Calculated properties

formula & symmetry & method & formation energy [eV/atom] \\
\hline
triclinic Ga1 H1 O14 P4 Ra2 & P-1 & r²SCAN & -2.6 \\
orthorhombic B3 Mn1 Ta1 & Cmcm & r²SCAN & -0.6 \\
monoclinic Cr2 Ir2 Ni1 & C2/m & r²SCAN & -0.1 \\
Ag2ZnF5 & Cmcm & r²SCAN & -1.7 \\
Fr2AgAsBr6 & Fm-3m & r²SCAN+rVV10 & -1.1 \\
monoclinic O4 Pd2 Rh1 & C2/m & r²SCAN & -0.6 \\
Sc4MgAgGa2 & R-3m & r²SCAN & -0.4 \\
orthorhombic C8H7F3O & P212121 & r²SCAN+rVV10 & -0.5 \\
orthorhombic Ag1 Bi1 Se4 Sn1 & Imma & r²SCAN+rVV10 & -0.3 \\
K2NbF6 & P42/mnm & r²SCAN & -3.2 \\
MoNi4Rh & C2/m & r²SCAN & 0.0 \\
monoclinic C9H10N2O4S & P21 & r²SCAN+rVV10 & -0.3 \\
monoclinic Mg2 Pt1 Sr2 & C2/c & r²SCAN & -0.4 \\
monoclinic Au4 Ca1 In5 & C2/m & r²SCAN & -0.4 \\
Ti2IrZn5 & Pbam & r²SCAN & -0.3 \\
C10H8MnN14 & P-1 & r²SCAN+rVV10 & 0.2 \\